Within PBE+U, NiCuSi$_2$O$_6$ [C2/c] is found to have a largest spin moment on one atom of 1.810 μB. Within Tersoff (force field), GeSi$_7$ [Amm2] (uniaxial [001] strain of -0.5%) (remark: without LO-TO splitting) is found to have a highest zone-center phonon of 528 cm⁻¹. Within MACE-MPA-0 (machine-learned potential), V$_2$Ti$_2$Si$_3$Ge [Pm] (uniaxial [100] strain of +1.2%) is found to have an energy relative to the unstrained cell of 1.639 meV/atom and a uniaxial stress, positive in tension of 3.041 GPa. Within PBEsol+D3(BJ), In$_2$SeS [Pmn2$_1$] (remark: doubtful: it relaxed to a cell whose proportions differ from the given one's by over 8%) is found to have a volume of 22.9 Å³ per atom.